Calculations on Ti<sub>2</sub>CaF<sub>10</sub> (C2/m) with PBE0 yield a ΔH<sub>f</sub> of -3.70 eV atom⁻¹.